Simulation summary

La2GeSiO7 (space group Cm) by r²SCAN+D3(BJ)-ATM (remark: doubtful: it includes the strain energy of another functional's geometry) => formation enthalpy -3.12 eV per atom
ordered GaSb0.25As0.75 (space group P-43m) by MS2 => formation enthalpy -0.27 eV per atom
YSc2N3 (yttrium scandium nitride) (space group I4/mmm) by PW91 => formation enthalpy -2.12 eV per atom
KLaSn2Se6 (space group P4/mmm) by PET-OMAD-S (machine-learned potential) => formation enthalpy -0.71 eV per atom
ZrSiO4 (space group Cmmm) by SevenNet-l3i5+D3(BJ) (machine-learned potential) => formation enthalpy -2.86 eV per atom [observed: ZrSiO4 (phase not stated): formation enthalpy -2033.4 kJ/mol, or -3.5125 eV/atom (298 K)]
Sn2MgTeO6 (space group Fm-3m) by GGA-PBEsol => formation enthalpy -1.41 eV per atom
B82 InNi2 by optB88-vdW => formation enthalpy 0.03 eV per atom
Ga4As2NSb (space group Pm) by PET-OMat-S (machine-learned potential) => formation enthalpy -0.13 eV per atom
Al4As3Sb (space group Cm) by DFT-LDA => formation enthalpy -0.40 eV per atom
BaMgTe4 (space group P21/c) by GGA-PBE => formation enthalpy -0.81 eV per atom
Cs2Pb2Cl3Br3 (space group Pmmm) by PBE+SOC (remark: doubtful: it includes the strain energy of another functional's geometry) => formation enthalpy -1.58 eV per atom
trimanganese carbide (Mn3C) (space group Pnma) by r²SCAN => formation enthalpy 0.22 eV per atom [observed: formation enthalpy -15.1 kJ/mol (298 K)]
In3GaAs3Bi (space group Amm2) by DFT-LDA => formation enthalpy -0.10 eV per atom
MoSn3S8 (molybdenum tin sulfide) (space group R-3m) by GGA-PBE (remark: doubtful: it includes the strain energy of another functional's geometry) => formation enthalpy -0.36 eV per atom
Cu3MnRhO5 (copper manganese rhodium oxide) (space group P2/m) by PBE+U => formation enthalpy -1.10 eV per atom
Ba2SnRuO6 (barium tin ruthenium oxide) (space group P4/mmm) by r²SCAN (remark: doubtful: it includes the strain energy of another functional's geometry) => formation enthalpy -2.27 eV per atom
Sr2NbSnO6 (strontium niobium tin oxide) (space group I4/m) by GGA-PBEsol => formation enthalpy -2.58 eV per atom
SrTaSbO6 (space group F-43m) by GGA-PBEsol => formation enthalpy -2.46 eV per atom
Zr4Ta2CN5 (space group P3m1) by PET-OMat-S (machine-learned potential) => formation enthalpy -1.13 eV per atom
half-Heusler PtScSb by PET-OMat-S (machine-learned potential) => formation enthalpy -1.15 eV per atom
Mo3Fe3Sn2 (space group Amm2) by MACE-MPA-0 (machine-learned potential) => formation enthalpy 0.19 eV per atom
ordered Sn0.0625Ge0.9375 (space group P3m1) by PBE+D3 (remark: doubtful: it includes the strain energy of another functional's geometry) => formation enthalpy 0.04 eV per atom
ScZnInO4 (scandium zinc indium oxide) (space group R3m) by GGA-PBEsol => formation enthalpy -2.26 eV per atom
Sb2Te3 (space group R-3m) by PBE+D3(BJ) => formation enthalpy -0.13 eV per atom [observed: formation enthalpy -56.5 kJ/mol, or -0.117 eV/atom (rhombohedral, 298 K)]